Computed values

## CH3CH(CH3)OH on Rh(111) + 2.5 Me-amd/nm² precoverage, 1.57 nm² cell, Me-amd: N,N'-dimethylacetamidinate
rev-vdW-DF2 results
C-C bond length within the adsorbate: 1.52 Å
C-O bond length within the adsorbate: 1.44 Å